First-principles data

tin diffusion along the Σ5 (210)[001] symmetric tilt grain boundary in fcc iridium
functional: RPBE
remark: the same calculation in r2SCAN missed its lab check
E_segr vs the solute in its ground-state site in bulk Ir (<0 = bound): -1.03 eV